{"formula": "La₂Ti₃O₉", "sg": "P4/mmm, tetragonal", "xc": "r²SCAN", "relative mass increase Δm/m0 for the first Si uptake step [%]": 3.5}
{"formula": "ilmenite-type ZnTiO3", "sg": "R-3", "xc": "r²SCAN", "relative mass increase Δm/m0 for the first Si uptake step [%]": 4.4}